First-principles data

According to DFT-r2SCAN, a Zr dopant on a Sc site (Zr(Sc)) in MgZn2-type ScTc2 (1 of 12 replaced) has a lattice constant a of 5.214 Å, a lattice constant c of 8.564 Å, a mean distance from the doped site to its 16 nearest neighbours of 3.092 Å and a change in volume per atom of 0.141 %.
At the DFT-PBEsol level, monoclinic ordered PbSe0.625Te0.375 in P2/m shows a lattice constant a of 7.629 Å, a lattice constant b of 4.406 Å and a lattice constant c of 14.61 Å.
At the DFT-PBEsol level, cubic GaGd3O in Pm-3m shows a lattice constant a of 4.700 Å, a density of 8.916 g/cm³, a mean distance to the nearest neighbour of 2.545 Å and a mean distance from Gd to its 2 nearest neighbours of 2.350 Å.
At the DFT-r2SCAN level, Pt8In2P in P4/mmm shows a lattice constant a of 3.971 Å and a lattice constant c of 11.10 Å. Experiment gives Pt8In2P (P4/mmm) a = 3.95, c = 11.02 Å (tetragonal).
According to DFT-r2SCAN, tetragonal Ge3Pd4SiSr2 in P-4m2 has a lattice constant a of 4.364 Å and a lattice constant c of 10.23 Å.
According to DFT-r2SCAN, rhombohedral Ca2Ga2SrZn2 in R-3m has a lattice constant a of 4.525 Å, a lattice constant c of 30.28 Å, a density of 4.063 g/cm³, a mean distance to the nearest neighbour of 2.844 Å and a shortest distance between two atoms of 2.614 Å.
According to DFT-r2SCAN, In substituting for Sn in Ba3HfSn2O9 in P-3m1 (1 in 6) has a lattice constant a of 5.884 Å, a lattice constant c of 7.209 Å, a mean distance from the doped site to its 6 nearest neighbours of 2.147 Å and a change in volume per atom of 1.120 %.
According to DFT-PBEsol, cubic AlCr2Fe in F-43m (remark: doubtful) has a lattice constant a of 5.685 Å.
At the DFT-PBEsol level, a Si dopant on a Ge site (Si(Ge)) in hexagonal GeMn2 in P6_3/mmc (1 of 12 replaced) shows a lattice constant a of 4.100 Å, a lattice constant c of 4.970 Å, a mean distance from the doped site to its 11 nearest neighbours of 2.516 Å and a change in volume per atom of -0.613 %.
According to r2SCAN+D3(BJ), an As dopant on a S site (As(S)) in 2H-niobium disulphide in P6_3/mmc (1 of 16 replaced) has a lattice constant a of 3.362 Å, a lattice constant c of 11.66 Å, a mean distance from the doped site to its 3 nearest neighbours of 2.570 Å and a change in volume per atom of -0.676 %.
At the DFT-r2SCAN level, orthorhombic BaCaCdSb2 in Cmc2_1 shows a lattice constant a of 4.754 Å, a lattice constant b of 18.82 Å and a lattice constant c of 7.481 Å.
According to DFT-r2SCAN, orthorhombic ordered Ge0.5Si4.5C in Pmm2 has a lattice constant a of 3.602 Å, a lattice constant b of 3.603 Å and a lattice constant c of 15.30 Å.